First-principles data

## (10-10)-oriented NbAu2 surface (space group P6/mmm), d_slab = 16.0 Å
HSE06 results
remark: doubtful: it includes the strain energy of another functional's geometry
E_surf: 2.14 J m⁻²